At the r2SCAN meta-GGA level, ScIr2Ga4 (R-3m) shows an electric field gradient V_zz at Ir of 10.3 ×10²¹ V/m² and an asymmetry parameter η of the Ir EFG tensor of 0.00.

According to r2SCAN+rVV10 with HSE06 band edges, the TaSe2–1L-PbI2 interface (remark: this method failed a lab check: a barrier's change between two contacts, against spectra) has an n-type Schottky barrier height of 1.195 eV.

According to r2SCAN with HSE06 band edges, F on O's site in Bi2MgO4 (C2/m) (site 4i at 0.38 0 0.55, in the growth that favours it most) has a defect formation energy at mid-gap of -0.16 eV.

At the r2SCAN+rVV10 level, AgTa2F12 (silver tantalum fluoride) (P-1, No. 2) shows a square root of the per-axis mean-square displacement (MSD) of Ag at 0 K of 0.042 Å, a square root of the per-axis mean-square displacement (MSD) of Ta at 0 K of 0.037 Å and a square root of the per-axis mean-square displacement (MSD) of F at 0 K of 0.071 Å.

At the r2SCAN + spin-orbit coupling level, ThMn12-type ZrFe12 shows a MAE per unit volume of -0.16 MJ/m³ and a MCA energy of -0.014 meV per magnetic atom.

According to HSE06 hybrid DFT, DyBiBr6 (dysprosium bismuth bromide) (C2, No. 5) (remark: 4f levels left out) has a calculated band-gap energy (incl. SOC) of 3.24 eV and a calculated min. direct gap (incl. SOC) of 3.32 eV.

At the r2SCAN + spin-orbit coupling level, the Ti-Mn-In compound Ti4MnIn3 (P4/mmm, No. 123) shows a MAE per unit volume of 0.0091 MJ/m³ and a MCA energy of 0.0027 meV per magnetic atom.

At the r2SCAN + spin-orbit coupling level, Zr2Fe2Co2GaAl (P-4m2, No. 115) shows an orbital moment μ_L of Fe for spins parallel to the a axis of 0.049 μ_B.

At the r2SCAN meta-GGA level, Y3Mg3IrCuAu (P-6, No. 174) shows an electric field gradient V_zz at Ir of 26.7 ×10²¹ V/m², an asymmetry parameter η of the Ir EFG tensor of 0.00, an Ir quadrupolar coupling constant C_Q (absolute value) of 527 MHz and a highest Ir NQR frequency of 264 MHz.

According to r2SCAN + spin-orbit coupling, Sc6MnIr5 (Cmmm) has an orbital moment μ_L of Mn for spins parallel to the a axis of 0.018 μ_B and a Mn orbital moment for magnetization along the b axis of 0.014 μ_B.

According to r2SCAN + spin-orbit coupling, the Ru-Pd-Pt compound RuPd2Pt8 (C2/m, No. 12) has an orbital moment μ_L of Ru for spins parallel to [0.58 0 1] of 0.068 μ_B, an orbital moment μ_L of Pd for spins parallel to [0.58 0 1] of 0.004 μ_B, a Ru orbital moment for magnetization along the b axis of 0.080 μ_B and a Pd orbital moment for magnetization along the b axis of -0.005 μ_B.

According to r2SCAN meta-GGA, thallium(I) phosphate (P63, No. 173) has a square root of the per-axis mean-square displacement (MSD) of Tl at 0 K of 0.043 Å, a square root of the per-axis mean-square displacement (MSD) of P at 0 K of 0.047 Å and a square root of the per-axis mean-square displacement (MSD) of O at 0 K of 0.069 Å.

According to HSE06 + spin-orbit coupling, holes in the valence band of YAsTe (Pnma, No. 62) has a (S²σ/τ)_max at T = 600 K of 0.89 ×10¹⁰ W/(m K² s).

At the r2SCAN + spin-orbit coupling level, CrNi (P4/mmm) shows an orbital moment per Cr atom (M ∥ c) of -0.008 μ_B, an orbital moment per Ni atom (M ∥ c) of 0.015 μ_B and an orbital moment μ_L of Cr for spins parallel to the a axis of -0.001 μ_B.

According to r2SCAN+rVV10, Cs2TlRuCl6 (cesium thallium ruthenium chloride) (Fm-3m, No. 225) has an average Bader volume of Cs of 39.2 Å3, an average Bader volume of Tl of 27.0 Å3, an average Bader volume of Ru of 13.4 Å3 and an average Bader volume of Cl of 30.4 Å3.

At the r2SCAN with HSE06 band edges level, N_O in SbP5O14 (Pnma, No. 62) (8d (0.12, 0.5, 0.68), at the defect's most favourable chemical potentials) (remark: further charges may be stable) shows a defect formation energy at mid-gap of 0.62 eV.